Simulation summary

With optB88-vdW, we obtain for neutral V_{Se} (site 4 of 5) in triclinic ordered TaWSe2.5Te1.5 (space group No. 1) (24-atom cell, from the pure elements) (remark: doubtful: it includes the strain energy of another functional's geometry) a ΔEf of 2.7 eV.